First-principles data

compound & space group & theory & result \\
\hline
rock-salt ScS & Fm$\bar{3}$m & GGA-PBEsol & average DOS within approximately ±0.4 eV of the Fermi level 0.500 states/eV per atom \\
Y$_{3}$ZnCd$_{2}$In$_{6}$ & C2/m & GGA-PBEsol & average DOS within approximately ±0.4 eV of the Fermi level 0.364 states/eV per atom; G$_{VRH}$ 41.98 GPa; VRH-averaged elastic modulus E 104.4 GPa; max. Γ phonon freq. (computed cell) 183.9 cm⁻¹; mixing energy relative to YZnIn$_{2}$ and YCdIn$_{2}$ in the P4/mmm structure 2.989 meV/atom; Poisson's ratio (Voigt–Reuss–Hill average) 0.243 \\